With PBEsol on r²SCAN+rVV10 geometries, we obtain for anatase-phase TiO2 in which 1 Y and 1 V replace Ti atoms in a cell of 8 formula units (most stable configuration found, fully relaxed cell, Cm symmetry, parent anatase axes a ≤ b) (remark: not checked against measurements; functionals give different space groups) a ⟨Z*aa⟩ of V of 4.16 e, a mean Born charge of vanadium in the b direction of 6.12 e, a mean Born effective charge Z*cc of V of 4.77 e, a ⟨Z*aa⟩ of O of -3.18 e, a mean Born charge of oxygen in the b direction of -3.02 e and a mean Born effective charge Z*cc of O of -2.48 e.
Calculations on rutile TiO2 with 1 La for Ti and 1 V for Ti in 8 formula units (lowest arrangement found, stress-free, space group P1, the ideal rutile cell's axes a ≤ b) with PBEsol on r²SCAN+rVV10 geometries (remark: not checked against measurements; the rutile cell is partly reconstructed) yield a ⟨Z*aa⟩ of V of 4.90 e, a mean Born charge of vanadium in the b direction of 4.65 e, a mean Born effective charge Z*cc of V of 5.30 e, a ⟨Z*aa⟩ of O of -2.53 e, a mean Born charge of oxygen in the b direction of -2.51 e and a mean Born effective charge Z*cc of O of -2.98 e.